First-principles data

Compound  Case  Functional  Remark  Result
gaseous GeCl3(NC4H8)  name: trichloro(pyrrolidino)germane  ωB97X-D3(BJ)  -  ZPVE 3.407 eV
gaseous TeOCl2⁻  doublet, anion of: dichlorooxotellurium  ωB97X-D3(BJ)  -  ZPVE 0.108 eV
gaseous AlCl(NMe2)  name: chloro(dimethylamido)aluminium  ωB97X-D3(BJ)  -  ZPVE 2.297 eV
gaseous ZrCl2(NEt2)⁺  singlet, rearranged, cation of: dichloro(diethylamido)zirconium  ωB97X-D3(BJ)  -  ZPVE 3.868 eV
gaseous YCl2I⁺  doublet, cation of: dichloroiodoyttrium  ωB97X-D3(BJ)  -  ZPVE 0.075 eV
gaseous CH2SH⁺  singlet, cation of: sulfanylmethyl radical  ωB97X-D3(BJ)  -  ZPVE 0.968 eV; lowest harmonic vibrational frequency 849 cm-1; largest harmonic wavenumber 3270 cm-1
gaseous AsH2(NMe2)⁻  doublet, anion of: (dimethylamino)arsine  ωB97X-D3(BJ)  the ion is at best metastable  ZPVE 2.541 eV
gaseous GeCl4(py)  name: tetrachloro(pyridine)germanium  ωB97X-D3(BJ)  -  ZPVE 2.661 eV
gaseous RuOF⁻  quintet, anion of: fluorooxoruthenium  ωB97X-D3(BJ)  a ground state's spin is unsure  ZPVE 0.096 eV
gaseous IrO2I⁻  doublet, anion of: iododioxoiridium  ωB97X-D3(BJ)  -  ZPVE 0.163 eV
gaseous Te(OH)(OMe)  name: hydroxo(methoxo)tellurium  ωB97X-D3(BJ)  -  ZPVE 1.523 eV; lowest harmonic vibrational frequency 98 cm-1; largest harmonic wavenumber 3863 cm-1
gaseous Bi(NMe2)  name: (dimethylamido)bismuth  ωB97X-D3(BJ)  a ground state's spin is unsure  ZPVE 2.212 eV
gaseous SiMe2Cl  name: chlorodimethylsilicon  ωB97X-D3(BJ)  -  ZPVE 2.053 eV
gaseous GeH3(SiH3)⁺  doublet, cation of: (silyl)germane  ωB97X-D3(BJ)  -  ZPVE 1.251 eV; lowest harmonic vibrational frequency 110 cm-1; largest harmonic wavenumber 2326 cm-1
gaseous Ru(CO)2(PH3)  name: dicarbonyl(phosphine)ruthenium  ωB97X-D3(BJ)  -  ZPVE 1.208 eV
gaseous TiF3⁻  singlet, anion of: titanium trifluoride  ωB97X-D3(BJ)  -  ZPVE 0.126 eV
gaseous Al(tBu)2⁻  singlet, anion of: bis(tert-butyl)aluminium  ωB97X-D3(BJ)  -  ZPVE 6.530 eV
gaseous HfHCl2⁺  singlet, cation of: dichlorohydridohafnium  ωB97X-D3(BJ)  -  ZPVE 0.232 eV
gaseous SiH3(NHMe)⁺  doublet, cation of: (methylamino)silane  ωB97X-D3(BJ)  -  ZPVE 2.123 eV
gaseous GeH2(iPr)⁺  singlet, cation of: dihydrido(isopropyl)germanium  ωB97X-D3(BJ)  -  ZPVE 2.963 eV
gaseous Zr(OtBu)2⁺  doublet, cation of: bis(tert-butoxo)zirconium  ωB97X-D3(BJ)  -  ZPVE 6.888 eV
gaseous GaCl3(OH2)⁻  doublet, in loosely held pieces, anion of: aquatrichlorogallium  ωB97X-D3(BJ)  -  ZPVE 0.745 eV; lowest harmonic vibrational frequency 18 cm-1; largest harmonic wavenumber 3840 cm-1
gaseous ICl2  name: iodine dichloride  ωB97X-D3(BJ)  -  ZPVE 0.045 eV
gaseous IrH(PF3)2⁻  doublet, anion of: hydridobis(trifluorophosphine)iridium  ωB97X-D3(BJ)  -  ZPVE 0.733 eV
gaseous Nb(NMe2)⁺  quartet, cation of: (dimethylamido)niobium  ωB97X-D3(BJ)  -  ZPVE 2.232 eV
gaseous MoCp(NH2)2⁺  triplet, cation of: diamido(cyclopentadienyl)molybdenum  ωB97X-D3(BJ)  a ground state's spin is unsure  ZPVE 3.785 eV
gaseous RhOBr2  name: dibromooxorhodium  ωB97X-D3(BJ)  -  ZPVE 0.126 eV
gaseous TaCl4(OCH2CF3)⁻  doublet, anion of: tetrachloro(2,2,2-trifluoroethoxo)tantalum  ωB97X-D3(BJ)  -  ZPVE 1.423 eV
gaseous Hf(NMe2)4⁺  doublet, cation of: tetrakis(dimethylamido)hafnium (TDMAH)  ωB97X-D3(BJ)  -  ZPVE 8.916 eV
gaseous GaH3(NMe3)⁺  doublet, cation of: trihydrido(trimethylamine)gallium  ωB97X-D3(BJ)  -  ZPVE 3.872 eV
gaseous Si(OMe)3(OCH2CF3)  name: trimethoxy(2,2,2-trifluoroethoxy)silane  ωB97X-D3(BJ)  -  ZPVE 4.871 eV
gaseous MoCl2Br3  name: tribromodichloromolybdenum  ωB97X-D3(BJ)  -  ZPVE 0.158 eV; lowest harmonic vibrational frequency 14 cm-1; largest harmonic wavenumber 484 cm-1